Simulation summary

Ge(111), with one H on each top Ge atom, etch step (*Ge)Si(OH)3 + HF(g) → *GeH + SiF(OH)3(g) (HF breaking the last Si-Ge back bond), 1.25 nm² cell by r²SCAN+rVV10 => newly formed Ge–H bond distance in the product state 1.54 Å